Simulation summary

Compound, Symmetry, Functional, Calculated band gap [eV]
BaSrLa2CoTe2O12, R3, r2SCAN50, 8.15